According to HISS, nitrogen on the oxygen site near the interface of SiO₂ on polar-face Al₀.₂₅Ga₀.₇₅N (amorphous SiO₂ on Al₀.₂₅Ga₀.₇₅N(0001) (metal polarity), interface 1, 2.2 Å into the SiO₂, Si coordination 2) (remark: one site in one model; shallow levels aren't counted; includes a wider rearrangement of the stack) has an equilibrium charge state with EF = E_VBM of Al₀.₂₅Ga₀.₇₅N of 2 e and a favored charge state under n-type-limit conditions, EF = EC of Al₀.₂₅Ga₀.₇₅N of -1 e.